First-principles data

Q: What does PET-OMAD-S (machine-learned potential) give for TiSi2-type TiGe2 (+0.5% (010) biaxial strain)?
A: The energy difference ΔE with respect to the unstrained lattice is 0.788 meV atom⁻¹ and the mean in-plane stress σ_∥ (positive = tensile) is 1.612 GPa.

Task: estimate the DFT-HSE06 result for tetragonal Mg4GeTeSe4 (#87) (remark: doubtful: it includes the strain energy of another functional's geometry).
Answer: E_f -1.05 eV/atom